Relaxed structures from a DFT study of adsorbed atomic C on the (111) surface of Co (Fm-3m); unreconstructed, with the B step (close-packed, with a triangular microfacet), on the vicinal (332) surface with terraces 11.3 Å wide, one C per 7.3 Å of step

They can include metastable forms, forms that only their symmetry keeps from distorting, and reference structures, such as a clean host or a free molecule. Many lattices were held, and may come from another functional.

A slab (27 Co atoms, net moment 45.2 μB), relaxed in PBEsol with the first 13 atoms held:
27
Lattice="2.4482 0 0 0 11.4832 0 0 0 23.6" pbc="T T F"
Co 1.224 7.307 5.502
Co 0 9.395 5.871
Co 1.224 0 6.24
Co 0 2.088 6.609
Co 1.224 4.176 6.978
Co 0 6.264 7.347
Co 1.224 8.351 7.716
Co 0 10.439 8.086
Co 1.224 1.044 8.455
Co 0 3.132 8.824
Co 1.224 5.22 9.193
Co 0 7.307 9.562
Co 1.224 9.395 9.931
Co 0 0.004 10.295
Co 1.224 2.098 10.668
Co 0 4.201 11.057
Co 1.224 6.282 11.432
Co 0 8.356 11.811
Co 1.224 10.439 12.161
Co 0 1.037 12.525
Co 1.224 3.136 12.895
Co 0 5.249 13.302
Co 1.224 7.324 13.615
Co 0 9.409 13.953
Co 1.224 0 14.317
Co 0 2.067 14.679
Co 1.224 4.111 14.994

A slab (1 C and 81 Co atoms, net moment 132.7 μB), relaxed in PBEsol with the first 39 atoms held:
82
Lattice="7.3446 0 0 0 11.4832 0 0 0 23.6" pbc="T T F"
Co 1.224 7.307 5.502
Co 3.672 7.307 5.502
Co 6.121 7.307 5.502
Co 0 9.395 5.871
Co 2.448 9.395 5.871
Co 4.896 9.395 5.871
Co 1.224 0 6.24
Co 3.672 0 6.24
Co 6.121 0 6.24
Co 0 2.088 6.609
Co 2.448 2.088 6.609
Co 4.896 2.088 6.609
Co 1.224 4.176 6.978
Co 3.672 4.176 6.978
Co 6.121 4.176 6.978
Co 0 6.264 7.347
Co 2.448 6.264 7.347
Co 4.896 6.264 7.347
Co 1.224 8.351 7.716
Co 3.672 8.351 7.716
Co 6.121 8.351 7.716
Co 0 10.439 8.086
Co 2.448 10.439 8.086
Co 4.896 10.439 8.086
Co 1.224 1.044 8.455
Co 3.672 1.044 8.455
Co 6.121 1.044 8.455
Co 0 3.132 8.824
Co 2.448 3.132 8.824
Co 4.896 3.132 8.824
Co 1.224 5.22 9.193
Co 3.672 5.22 9.193
Co 6.121 5.22 9.193
Co 0 7.307 9.562
Co 2.448 7.307 9.562
Co 4.896 7.307 9.562
Co 1.224 9.395 9.931
Co 3.672 9.395 9.931
Co 6.121 9.395 9.931
Co 0.003 11.48 10.304
Co 2.445 11.48 10.304
Co 4.896 11.481 10.306
Co 1.224 2.092 10.673
Co 3.67 2.087 10.671
Co 6.123 2.087 10.671
Co 0 4.196 11.055
Co 2.448 4.196 11.055
Co 4.896 4.19 11.051
Co 1.224 6.28 11.435
Co 3.675 6.28 11.424
Co 6.118 6.28 11.424
Co 0.002 8.353 11.805
Co 2.446 8.353 11.805
Co 4.896 8.362 11.802
Co 1.224 10.44 12.169
Co 3.672 10.444 12.162
Co 6.121 10.444 12.162
Co 2.45 1.038 12.531
Co 4.896 1.037 12.538
Co 7.343 1.038 12.531
Co 1.224 3.134 12.892
Co 3.672 3.136 12.891
Co 6.121 3.136 12.891
Co 2.451 5.242 13.298
Co 4.896 5.23 13.292
Co 7.342 5.242 13.298
Co 1.224 7.288 13.611
Co 3.682 7.305 13.599
Co 6.111 7.305 13.599
Co 4.896 9.409 13.944
Co 2.515 9.357 13.996
Co 7.277 9.357 13.996
Co 3.692 0.014 14.33
Co 6.101 0.014 14.33
Co 1.224 0.072 14.39
Co 2.46 2.096 14.677
Co 4.896 2.092 14.68
Co 7.333 2.096 14.677
Co 1.224 4.122 14.996
Co 3.674 4.13 15.003
Co 6.119 4.13 15.003
C 1.224 9.922 15.054

A slab (1 C and 81 Co atoms, net moment 132.9 μB), relaxed in PBEsol with the first 39 atoms held:
82
Lattice="7.3446 0 0 0 11.4832 0 0 0 23.6" pbc="T T F"
Co 1.224 7.307 5.502
Co 3.672 7.307 5.502
Co 6.121 7.307 5.502
Co 0 9.395 5.871
Co 2.448 9.395 5.871
Co 4.896 9.395 5.871
Co 1.224 0 6.24
Co 3.672 0 6.24
Co 6.121 0 6.24
Co 0 2.088 6.609
Co 2.448 2.088 6.609
Co 4.896 2.088 6.609
Co 1.224 4.176 6.978
Co 3.672 4.176 6.978
Co 6.121 4.176 6.978
Co 0 6.264 7.347
Co 2.448 6.264 7.347
Co 4.896 6.264 7.347
Co 1.224 8.351 7.716
Co 3.672 8.351 7.716
Co 6.121 8.351 7.716
Co 0 10.439 8.086
Co 2.448 10.439 8.086
Co 4.896 10.439 8.086
Co 1.224 1.044 8.455
Co 3.672 1.044 8.455
Co 6.121 1.044 8.455
Co 0 3.132 8.824
Co 2.448 3.132 8.824
Co 4.896 3.132 8.824
Co 1.224 5.22 9.193
Co 3.672 5.22 9.193
Co 6.121 5.22 9.193
Co 0 7.307 9.562
Co 2.448 7.307 9.562
Co 4.896 7.307 9.562
Co 1.224 9.395 9.931
Co 3.672 9.395 9.931
Co 6.121 9.395 9.931
Co 0 11.481 10.309
Co 2.444 11.479 10.304
Co 4.9 11.479 10.304
Co 1.221 2.088 10.671
Co 3.672 2.084 10.68
Co 6.124 2.088 10.671
Co 0 4.199 11.055
Co 2.448 4.194 11.053
Co 4.897 4.194 11.053
Co 1.226 6.279 11.429
Co 3.672 6.278 11.428
Co 6.118 6.279 11.429
Co 0 8.35 11.783
Co 2.449 8.363 11.8
Co 4.896 8.363 11.8
Co 1.228 10.435 12.183
Co 3.672 10.441 12.155
Co 6.116 10.435 12.183
Co 0 1.042 12.545
Co 2.453 1.05 12.512
Co 4.891 1.05 12.512
Co 1.223 3.14 12.887
Co 3.672 3.14 12.894
Co 6.121 3.14 12.887
Co 2.45 5.242 13.299
Co 4.895 5.242 13.299
Co 0 5.25 13.303
Co 1.231 7.315 13.598
Co 3.672 7.316 13.594
Co 6.114 7.315 13.598
Co 0 9.336 14.03
Co 2.463 9.396 13.955
Co 4.882 9.396 13.955
Co 3.672 -0.001 14.308
Co 1.265 0.009 14.408
Co 6.08 0.009 14.408
Co 0 2.097 14.684
Co 2.454 2.081 14.671
Co 4.891 2.081 14.671
Co 1.227 4.119 14.994
Co 3.672 4.124 15.004
Co 6.118 4.119 14.994
C 0 10.6 15.271

A slab (1 C and 81 Co atoms, net moment 132.3 μB), relaxed in PBEsol with the first 39 atoms held:
82
Lattice="7.3446 0 0 0 11.4832 0 0 0 23.6" pbc="T T F"
Co 1.224 7.307 5.502
Co 3.672 7.307 5.502
Co 6.121 7.307 5.502
Co 0 9.395 5.871
Co 2.448 9.395 5.871
Co 4.896 9.395 5.871
Co 1.224 0 6.24
Co 3.672 0 6.24
Co 6.121 0 6.24
Co 0 2.088 6.609
Co 2.448 2.088 6.609
Co 4.896 2.088 6.609
Co 1.224 4.176 6.978
Co 3.672 4.176 6.978
Co 6.121 4.176 6.978
Co 0 6.264 7.347
Co 2.448 6.264 7.347
Co 4.896 6.264 7.347
Co 1.224 8.351 7.716
Co 3.672 8.351 7.716
Co 6.121 8.351 7.716
Co 0 10.439 8.086
Co 2.448 10.439 8.086
Co 4.896 10.439 8.086
Co 1.224 1.044 8.455
Co 3.672 1.044 8.455
Co 6.121 1.044 8.455
Co 0 3.132 8.824
Co 2.448 3.132 8.824
Co 4.896 3.132 8.824
Co 1.224 5.22 9.193
Co 3.672 5.22 9.193
Co 6.121 5.22 9.193
Co 0 7.307 9.562
Co 2.448 7.307 9.562
Co 4.896 7.307 9.562
Co 1.224 9.395 9.931
Co 3.672 9.395 9.931
Co 6.121 9.395 9.931
Co 0 0.008 10.296
Co 2.448 0.008 10.296
Co 4.896 0.007 10.295
Co 1.224 2.102 10.67
Co 3.672 2.103 10.67
Co 6.121 2.103 10.67
Co 0.002 4.205 11.064
Co 2.446 4.205 11.064
Co 4.896 4.206 11.063
Co 1.224 6.301 11.411
Co 3.674 6.291 11.423
Co 6.119 6.291 11.423
Co 2.451 8.362 11.805
Co 4.896 8.366 11.809
Co 7.342 8.362 11.805
Co 1.224 10.441 12.162
Co 3.672 10.445 12.16
Co 6.121 10.445 12.16
Co 0.001 1.04 12.524
Co 2.448 1.04 12.524
Co 4.896 1.038 12.526
Co 1.224 3.113 12.907
Co 3.674 3.131 12.899
Co 6.119 3.131 12.899
Co 2.495 5.244 13.276
Co 7.298 5.244 13.276
Co 4.896 5.25 13.311
Co 3.69 7.354 13.604
Co 6.103 7.354 13.604
Co 1.224 7.389 13.681
Co 2.453 9.427 13.954
Co 4.896 9.429 13.954
Co 7.34 9.427 13.954
Co 1.224 0.007 14.317
Co 3.674 0.01 14.321
Co 6.119 0.01 14.321
C 1.224 5.809 14.522
Co 2.449 2.062 14.685
Co 4.896 2.079 14.684
Co 7.343 2.062 14.685
Co 3.688 4.093 15.014
Co 6.105 4.093 15.014
Co 1.224 4.094 15.065

A slab (1 C and 81 Co atoms, net moment 133.2 μB), relaxed in PBEsol with the first 39 atoms held:
82
Lattice="7.3446 0 0 0 11.4832 0 0 0 23.6" pbc="T T F"
Co 1.224 7.307 5.502
Co 3.672 7.307 5.502
Co 6.121 7.307 5.502
Co 0 9.395 5.871
Co 2.448 9.395 5.871
Co 4.896 9.395 5.871
Co 1.224 0 6.24
Co 3.672 0 6.24
Co 6.121 0 6.24
Co 0 2.088 6.609
Co 2.448 2.088 6.609
Co 4.896 2.088 6.609
Co 1.224 4.176 6.978
Co 3.672 4.176 6.978
Co 6.121 4.176 6.978
Co 0 6.264 7.347
Co 2.448 6.264 7.347
Co 4.896 6.264 7.347
Co 1.224 8.351 7.716
Co 3.672 8.351 7.716
Co 6.121 8.351 7.716
Co 0 10.439 8.086
Co 2.448 10.439 8.086
Co 4.896 10.439 8.086
Co 1.224 1.044 8.455
Co 3.672 1.044 8.455
Co 6.121 1.044 8.455
Co 0 3.132 8.824
Co 2.448 3.132 8.824
Co 4.896 3.132 8.824
Co 1.224 5.22 9.193
Co 3.672 5.22 9.193
Co 6.121 5.22 9.193
Co 0 7.307 9.562
Co 2.448 7.307 9.562
Co 4.896 7.307 9.562
Co 1.224 9.395 9.931
Co 3.672 9.395 9.931
Co 6.121 9.395 9.931
Co 0 11.477 10.31
Co 2.447 11.473 10.31
Co 4.898 11.473 10.31
Co 1.227 2.079 10.675
Co 3.672 2.081 10.666
Co 6.118 2.079 10.675
Co 0 4.158 10.966
Co 2.447 4.186 11.024
Co 4.898 4.186 11.024
Co 1.239 6.312 11.398
Co 3.672 6.307 11.384
Co 6.106 6.312 11.398
Co 0 8.321 11.892
Co 2.442 8.344 11.852
Co 4.903 8.344 11.852
Co 1.218 10.434 12.186
Co 3.672 10.438 12.19
Co 6.126 10.434 12.186
Co 2.447 1.035 12.549
Co 4.898 1.035 12.549
Co 0 1.052 12.56
Co 1.232 3.137 12.888
Co 3.672 3.117 12.876
Co 6.112 3.137 12.888
Co 0 5.183 13.047
Co 2.5 5.227 13.193
Co 4.845 5.227 13.193
Co 3.672 7.309 13.627
Co 1.204 7.2 13.817
Co 6.14 7.2 13.817
Co 0 9.381 13.983
Co 2.438 9.393 13.979
Co 4.907 9.393 13.979
Co 1.219 0.027 14.335
Co 3.672 0.027 14.338
Co 6.126 0.027 14.335
Co 0 2.199 14.697
Co 2.432 2.152 14.681
Co 4.913 2.152 14.681
C 0 5.943 14.722
Co 1.211 4.406 14.939
Co 6.133 4.406 14.939
Co 3.672 4.17 14.964
